When a (0 1 0)-oriented surface of N₃NbTiZr in Imm2 (t_film = 8.9 Å) is calculated with GGA-PBEsol (remark: doubtful: it includes the strain energy of another functional's geometry), the specific surface energy is 1.59 J m-2.

When a (11-20)-oriented surface of CoCuSi₄ in R-3m (t_film = 7.7 Å) is calculated with BLYP (remark: doubtful: it includes the strain energy of another functional's geometry), the specific surface energy is 0.53 J m-2.

We ran GGA-PBEsol on the (11-20) surface of TaWN2 in P3m1 (4.5 Å film) (remark: doubtful: the cells may differ in a second way, such as a distortion that only some of them made, so their differences needn't come from the stated change) and found that its specific surface energy is 1.59 J m-2.

We ran LDA on the (010) surface of Ga2GeSiO7 in Cm (4.1 Å film) (remark: doubtful: it includes the strain energy of another functional's geometry) and found that its specific surface energy is 2.14 J m-2.

We ran rSCAN on a (11-20)-oriented surface of BiNaS₂ in R-3m (t_film = 4.1 Å) (remark: doubtful: it includes the strain energy of another functional's geometry) and found that its specific surface energy is 0.30 J m-2.

When a (11-20)-oriented surface of AlGaIn₃Sb₅ in R3m (t_film = 6.8 Å) is calculated with PET-OMat-S (machine-learned potential), the specific surface energy is 0.39 J m-2.

We ran GGA-PBEsol on a (1 0 0)-oriented surface of GeO₄Si in Pmn2₁ (t_film = 5.5 Å) (remark: doubtful: it includes the strain energy of another functional's geometry) and found that its specific surface energy is 1.18 J m-2.

We ran LDA on a (1 1 0)-oriented surface of MoN in I4/mmm (t_film = 6.0 Å) and found that its specific surface energy is 2.26 J m-2.

We ran revPBE on a (11-20)-oriented surface of Hf₂N₂S in P6₃/mmc (t_film = 5.3 Å) (remark: doubtful: it includes the strain energy of another functional's geometry) and found that its specific surface energy is 1.22 J m-2.

We ran PET-OMAD-S (machine-learned potential) on a (11-20)-oriented surface of Ge₂SSe₂Sn in P3m1 (t_film = 5.9 Å) and found that its specific surface energy is 0.51 J m-2.

When a (11-20)-oriented surface of CdSe₂Zn in R3m (t_film = 10.3 Å) is calculated with AM05 (remark: doubtful: it includes the strain energy of another functional's geometry), the specific surface energy is 0.32 J m-2.

When a (1 0 0)-oriented surface of Mg₂O₃Zn in P2₁/m (t_film = 5.1 Å) is calculated with PBE+U (remark: doubtful: it includes the strain energy of another functional's geometry), the specific surface energy is 2.20 J m-2.

We ran GGA-PBEsol on a (1 1 0)-oriented surface of B33 NiZr in Cmcm (t_film = 12.5 Å) (remark: doubtful: it includes the strain energy of another functional's geometry) and found that its specific surface energy is 2.17 J m-2.

We ran MACE-MPA-0 (machine-learned potential) on a (0001)-oriented surface of hcp Ru in P6₃/mmc (t_film = 17.2 Å) and found that its specific surface energy is 2.68 J m-2.

We ran r2SCAN+D3(BJ) on a (1 1 0)-oriented surface of zincblende ClCu in F-43m (t_film = 9.4 Å) (remark: doubtful: it includes the strain energy of another functional's geometry) and found that its specific surface energy is 0.20 J m-2.

When the (11-20) surface of MgGeN2 in R3m (9.6 Å film) is calculated with r²SCAN, the specific surface energy is 1.29 J m-2.